Computed values

With GW (G0W0@PBE), we obtain for Sn2SeS3 (space group C2, #5) a calculated bandgap energy of 2.8 eV.